{"formula": "ZrF4 in amorphous form", "case": "top Zr atom (originally bonded to 6 F) carrying 1 H (the surface has 1 F fewer), 1.39 nm² cell", "xc": "r2SCAN+rVV10", "remark": "one site of one small amorphous model", "net Bader charge on the Zr atom [e]": 2.81, "outward displacement of the Zr atom [Å]": -0.34, "shortest bond length between the Zr atom and the surface [Å]": 2.04, "number of surface bonds retained by the Zr atom": 5}
{"formula": "tetragonal tantalum trialuminide", "sg": "I4/mmm, tetragonal", "case": "D022 structure, under a constant hydrostatic pressure of 8 GPa, in tension along [001], other stresses relaxed, stress and strain counted from the hydrostatic state", "xc": "r²SCAN", "remark": "past the first instability in r2SCAN", "transverse strain perpendicular to the loading direction and to [100] at 32.5% tensile strain [%]": -2.7}
{"formula": "the transition state of the gas-phase reaction Si(OCH3)3(CH2CH2CH3) + Si(OH)(OSiH3)3 → Si(OH)(OCH3)2(CH2CH2CH3) + Si(OCH3)(OSiH3)3", "case": "singlet path, step 1 of 2; second reactant: a molecular model of a lone silanol; surface modeled: silica", "xc": "ωB97X-D3(BJ)", "r(Si–O) for the longer of the bonds formed in the reaction [Å]": 1.95, "MBO of the longer Si–O bond formed by the reaction": 0.61}
{"formula": "a-In-Zn-O (cation ratio In:Zn = 1:5)", "case": "O atom (bonded to 4 Zn; 3.22 Å from the defect) at interstitial H (charge +1; as a hydroxyl; nearest metals In at 2.5 Å, Zn at 2.5 Å, Zn at 2.6 Å, Zn at 2.8 Å and Zn at 2.8 Å)", "xc": "HSE06 on r2SCAN geometries", "remark": "such values missed their lab check; a learned potential made the glass; includes a lasting rearrangement of the glass", "NQCC C_Q for ¹⁷O [MHz]": -1.01}
{"formula": "monoclinic hafnium dioxide", "sg": "P2_1/c, monoclinic", "case": "scandium–copper complex (Sc(Hf)–Cu(i)), charge -1, spin 1/2, about C1 symmetry, nucleus: Sc with 7 O at 2.11 to 2.31 Å and 1 Cu at 2.58 Å, part of the defect, 2.58 Å from the atom with the most spin", "xc": "DD-PBE0 on HSE06 geometries", "remark": "this charge is never the stable one", "site spin magnetisation (Voronoi-cell integration) [electrons]": 0.005}
{"formula": "hexagonal tantalum disilicide", "sg": "P6_222, hexagonal", "case": "vacancy-mediated potassium diffusion, on Si's site, paired with a vacancy of Si", "xc": "RPBE on r2SCAN geometries", "remark": "the same calculation in r2SCAN missed its lab check", "Q at fixed vacancy concentration [eV]": 0.56}
{"formula": "amorphous In-Ga-Zn-O (In:Ga:Zn = 2:1:3)", "case": "Zn atom (bonded to 4 O; to 5 O without the defect; 2.44 Å from the defect) at an O vacancy (charge 0; the missing O was bonded to 1 Ga and 3 Zn; nearest metals Ga at 1.6 Å, Zn at 1.7 Å, Zn at 1.9 Å, Zn at 2.4 Å and Zn at 3.4 Å)", "xc": "HSE06 on r2SCAN geometries", "remark": "such values missed their lab check; a learned potential made the glass", "nuclear quadrupole coupling constant C_Q of ⁶⁷Zn [MHz]": -20.1}
{"formula": "unsaturated bond on a Si atom bonded to three other Si atoms, close to the interface of HfO2 on Si(001)", "case": "0.6 Å into the Si from interface 1, the upper (001) face of Si against HfO2, total charge 0, reaction: Si-F + H2O → Si-OH + HF", "xc": "r²SCAN", "remark": "one path at one site in one model; the bonds that change differ from those named; an end point may not be fully relaxed; the path dips below its end; not checked against measurements", "energy of the final state with respect to the neutral passivated site alone and a free H2O molecule [eV]": 0.27}
{"formula": "amorphous Si2N2O with 1.7 NH2, 3.4 OH and 3.4 NH per nm²", "case": "etch step (*N)(*O)2Si(OH) + H2O(g) + H2O(g) → (*N)(*O)Si(OH)2 + *OH + H2O(g) (H2O breaking the Si-O back bond, with a second H2O as the proton's relay), at the Si that starts bonded to O at 1.62, O at 1.63, O at 1.63 and N at 1.71 Å, whose 1.63 Å bond breaks, 1.18 nm² cell", "xc": "rev-vdW-DF2//r2SCAN+rVV10", "remark": "r2SCAN+rVV10 missed its lab check on barriers; its edge-sharing tetrahedra may be unusually reactive; one patch of a glass that a learned potential made; one site of one small amorphous model; the surface is metastable, as it has a lower form", "reaction barrier measured from the adsorbed initial state [eV]": 1.05, "ΔETS vs. isolated reactants [eV]": -0.44, "reverse barrier from the adsorbed products [eV]": 0.51}
{"formula": "gas-phase dissociative ionization e⁻ + TiCl3(NMe2) → TiCl3 + NMe2⁺ (rearranged) + 2 e⁻", "xc": "r2SCAN-D4//ωB97X-D3(BJ)", "remark": "not checked against measurements", "thermochemical threshold at 0 K [eV]": 9.17}
{"formula": "antipolar orthorhombic (Pbca) Hf0.75Zr0.25O2 with Gd on 6.25% of the cation sites and compensating vacancies on 1.56% of the O sites", "case": "stress-free, one quasi-random Hf23Zr7Gd2O63 cell", "xc": "r2SCAN+rVV10", "effective CN of Gd": 6.9, "average bond distance of Gd to its bonded neighbors [Å]": 2.316, "effective CN of Hf": 6.7, "average bond distance of Hf to its bonded neighbors [Å]": 2.128, "effective CN of Zr": 6.6, "average bond distance of Zr to its bonded neighbors [Å]": 2.143}
{"formula": "hexagonal molybdenum monophosphide", "sg": "P-6m2, hexagonal", "case": "substitutional lithium impurity at the molybdenum site, rich limits set by the pure elements or spontaneous vacancies, ignoring other compounds", "xc": "PBEsol on r2SCAN geometries", "remark": "not checked against measurements", "Li impurity formation energy in the Mo-rich limit, referenced to bulk Li [eV]": 1.24, "Li impurity formation energy in the P-rich limit, referenced to bulk Li [eV]": -0.28}
{"formula": "monoclinic zirconium oxide", "sg": "P2_1/c, monoclinic", "case": "germanium–scandium complex (Ge(Zr)–Sc(Zr)), charge 0, spin 1/2, about C1 symmetry, nucleus: Ge with 6 O at 1.86 to 2.02 Å, part of the defect, 1.86 Å from the atom with the most spin", "xc": "r2SCAN on HSE06 geometries", "remark": "a lower, rearranged state exists", "⁷³Ge quadrupolar coupling constant [MHz]": 6.76, "site spin magnetisation (Voronoi-cell integration) [electrons]": -0.006}
{"formula": "gas-phase dissociation MnCp(CO)(NCMe) → Mn(CO)(NCMe) + Cp", "case": "NCMe: acetonitrile", "xc": "r2SCAN-D4//ωB97X-D3(BJ)", "remark": "not checked against measurements; a ground state's spin is unsure", "BDE(0 K) [eV]": 3.11}
{"formula": "O vacancy with added F near the Al2O3/Ge(001) interface", "case": "0.4 Å into the amorphous Al2O3 from interface 1, the upper (001) face of Ge against Al2O3", "xc": "r²SCAN", "remark": "one site in one model; includes a wider rearrangement of the stack; not checked against measurements", "E_bind of F (isolated-atom reference, positive = stable against loss of the atom), same charge 0 with and without the atom [eV]": 4.58, "F detachment energy to a free atom (electron chemical potential at the Ge valence band top, positive if bound) [eV]": 4.79, "binding energy referenced to a single F atom in vacuum (Fermi level midway between the Ge VBM and CBM, positive for exothermic binding) [eV]": 4.66}
{"formula": "gaseous Si(CH2SiMe3)F3", "case": "name: trifluoro(trimethylsilylmethyl)silane", "xc": "G0W0@ωB97X-D3(BJ)//ωB97X-D3(BJ)", "remark": "not checked against measurements", "BE of occupied level 17 (levels counted from the highest, degeneracies grouped) [eV]": 22.4, "BE of occupied level 18 (levels counted from the highest, degeneracies grouped) [eV]": 23.6, "BE of occupied level 19 (levels counted from the highest, degeneracies grouped) [eV]": 37.4, "BE of occupied level 20 (levels counted from the highest, degeneracies grouped) [eV]": 38.2}
{"formula": "cyclo[CH2CH2CHCHCH2CHCHCH] adsorbed on Al/Cu-terminated θ-CuAl2(101)", "xc": "rev-vdW-DF2", "net charge of the adsorbed species by Bader analysis [e]": -0.68, "adsorption-induced work function change at a coverage of one adsorbate per 1.41 nm² [eV]": -0.37, "largest harmonic frequency of the adsorbed species [cm⁻¹]": 3052}
{"formula": "a-InGaZnO4 (cooling rate 3 K/ps)", "case": "O atom (of a hydroxyl; neighbours Ga at 1.94 Å (which has 5 O), In at 2.29 Å (6 O), In at 2.62 Å (6 O); H at 0.972 Å; 0.97 Å from the defect) at interstitial H (charge +1; as a hydroxyl; nearest metals Ga at 2.5 Å, In at 2.7 Å, Ga at 2.9 Å, In at 3.1 Å and Zn at 3.1 Å)", "xc": "r2SCAN with half a core hole", "remark": "such values missed their lab check; a learned potential made the glass", "O K-edge NEXAFS onset shift referenced to the same atom without the defect [eV]": 2.14, "shift of the intensity-weighted mean energy of the O K-edge absorption vs. the same atom with the defect absent [eV]": 1.23}
{"formula": "CH2CH2OH adsorbed on Rh(111) precovered with 1.9 (MeCp) per nm²", "case": "1.57 nm² cell", "xc": "rev-vdW-DF2", "shortest interfacial C–Rh bond, adsorbate C to surface Rh [Å]": 2.09, "shortest interfacial O–Rh bond, adsorbate O to surface Rh [Å]": 2.30, "longest C–H bond in the adsorbed species [Å]": 1.11, "d(C–C) in the adsorbate [Å]": 1.51, "carbon–oxygen bond length in the adsorbate [Å]": 1.46, "oxygen–hydrogen bond length in the adsorbate [Å]": 0.98}
{"formula": "SiH3Cl adsorbed on Co/Si-terminated CoSi(100) precovered with 13.7 Si per nm²", "case": "1.17 nm² cell", "xc": "rev-vdW-DF2", "remark": "this method missed its lab check on clean surfaces", "binding energy to the surface (negative if bound) [eV]": -0.36}
{"formula": "luzonite AlAs4Ga3", "case": "substitutional palladium impurity at the aluminum site, an ordered alloy, in the growth that favours it most, with chemical potentials relative to the elements of -0.75 eV for Pd and -1.11 eV for Al", "xc": "r2SCAN with HSE06 band edges", "remark": "not checked against measurements", "defect formation energy at the valence band maximum (q = +2) [eV]": 1.79, "defect formation energy at the valence band maximum (q = +1) [eV]": 1.81, "defect formation energy at the valence band maximum (q = 0) [eV]": 2.11, "defect formation energy at the valence band maximum (q = -1) [eV]": 2.85, "defect formation energy at the valence band maximum (q = -2) [eV]": 4.11, "defect formation energy at the valence band maximum (q = -3) [eV]": 5.82}
{"formula": "AlEt3 adsorbed on W(110), with half a layer of O in threefold hollows (2×1)", "case": "coverage 0.88 per nm², intact", "xc": "r2SCAN+rVV10", "remark": "at best metastable, as a reacted form is lower in r2SCAN+rVV10", "surface preparation energy (distortion to the adsorption geometry) [eV]": 0.50, "energy cost of distorting the adsorbate from its free geometry to its adsorbed geometry [eV]": 1.09, "interaction energy of adsorbate and substrate frozen in their adsorbed geometries [eV]": -3.16, "change in nonlocal dispersion energy on adsorption [eV]": -0.76}
{"formula": "4H-carborundum", "sg": "P6_3mc, hexagonal", "case": "magnesium–vacancy complex (Mg(Si)–V(C)), in its lowest form at each charge", "xc": "DD-r2SCAN", "remark": "not checked against measurements", "minimum principal component of the elastic dipole tensor for q = 0 (positive = expansive) [eV]": 5.6, "intermediate principal elastic dipole component, charge 0 (sign convention: positive = expansive) [eV]": 5.8, "elastic dipole tensor, max. principal value (q = 0, > 0 for expansion) [eV]": 7.6}
{"formula": "interstitial oxygen near the interface between amorphous ZrO2 and the underlying amorphous Al2O3", "case": "2.7 Å into the amorphous Al2O3 from interface 1, bonded to 1 Al + 1 O at charge +2, bonded to 2 Al + 1 Zr at charge -2", "xc": "HSE", "remark": "one site in one model; this method missed its lab check", "isotropic O-17 hyperfine coupling constant of the atom with the largest spin density, charge state +1 [MHz]": -59.3}